MgCd2Zn3Te6 (P3m1) / HSE06 / lattice constant a 4.475 Å / lattice constant c 22.05 Å / density 5.259 g/cm³ / mean distance to the nearest neighbour 2.718 Å